Computed values

monoclinic Ca3Ni2Sn3 [C2/m, no. 12] by r2SCAN meta-GGA -> width of the hyperbolic region 0.00 eV, mean ε2 over 800–2500 nm (interband only, no Drude term) 32